First-principles data

Crystal & Theory & Remark & Result \\
\hline
protonolysis reaction WOF$_{4}$(g) + CH$_{3}$CH$_{2}$OH(g) → WO(CH$_{3}$CH$_{2}$O)F$_{3}$(g) + HF(g) & CCSD(T)//ωB97X-D3(BJ) & the same calculation in ωB97M-V missed its lab check on activation energies; the saddle lies below the separated products; its basis overbinds saddles with such heavy atoms, so the barrier is probably too low & singlet TS enthalpy relative to isolated reactants (T = 298 K) -11.9 kJ/mol \\
the gas-phase ligand exchange MoOCl3 + Zn(C2H5)2 → MoO(C2H5)Cl2 + Zn(C2H5)Cl & ωB97M-V//ωB97X-D3(BJ) & not checked against measurements; a lower saddle may exist & ΔH‡ (298 K, doublet path, vs. separated reactants) -18.3 kJ/mol \\